DFT (r2SCAN) run on CaO (burnt lime), +2% biaxial (110) strain at constant perpendicular cell length finished: lowest optical phonon at the zone centre (negative if imaginary) = 245.2 cm⁻¹